Computed values

[r2SCAN+rVV10] pseudomorphic Os on Nb(100), 3 monolayers: workfunction = 4.36 eV, d_min(first layer–Nb_sub) = 2.74 Å, Bader atomic charge averaged over the first layer = -0.75 e, top-layer spin magnetic moment per atom (Hirshfeld, absolute value) = 0.26 Bohr magnetons, top-layer d-band center, ε_d − E_F = -1.77 eV
[rev-vdW-DF2//r2SCAN+rVV10] initially bare Mo(100), after adsorbing 2.5 N per nm², 0.79 nm² cell (remark: r2SCAN+rVV10 missed its lab check on level shifts; r2SCAN+rVV10's magnetism here may be an artefact): work function (WF) = 4.11 eV, work function change relative to the unmodified surface = -0.25 eV
[r2SCAN+rVV10] isolated K atom on unsupported graphene with a divacancy whose rim has 4 C sites occupied by N, relaxed adsorbed position, 70 atoms per periodic cell of the sheet: work function on the adatom side of the sheet = 3.34 eV
[rev-vdW-DF2] SiH adsorbed on Ni/Si-terminated NiSi(111), A = 1.16 nm² (remark: the surface itself rearranges): electron work function at a surface coverage of 11.2 nm⁻² = 4.71 eV, mean net charge per adsorbate from Bader analysis, coverage 11.2 per nm² = 0.07 e
[r2SCAN+rVV10] single Hf adatom on free-standing graphene with a divacancy whose reconstruction gives three five-membered and three seven-membered rings, relaxed adsorbed position, 70 atoms per periodic cell of the sheet: work function on the adatom side of the sheet = 4.14 eV
[rev-vdW-DF2] CN overlayer on the Al-terminated (110) face of γ-TiAl, A = 1.37 nm² (remark: the surface itself rearranges; lies above a mixture of thinner and denser layers in rev-vdW-DF2; may be far too high, as forms that rebuild the surface were set aside): electron work function at a surface coverage of 11.7 nm⁻² = 5.16 eV, mean net charge per adsorbate from Bader analysis, coverage 11.7 per nm² = -2.26 e
[rev-vdW-DF2//r2SCAN+rVV10] initially bare cubic TaN(100), after replacing 1.3 N per nm² by 3 Cl each, cell area 0.77 nm² (remark: r2SCAN+rVV10's magnetism here may be an artefact; the starting surface has a lower form): work function (WF) = 5.17 eV, work function change relative to the unmodified surface = 1.66 eV
[r2SCAN+rVV10] clean W(110) surface, inhibitor layer of phenol (bound by phenol → C6H5O* + ½ H2), surface cell area 1.48 nm², 0.7 molecules nm⁻²: surface work function = 4.46 eV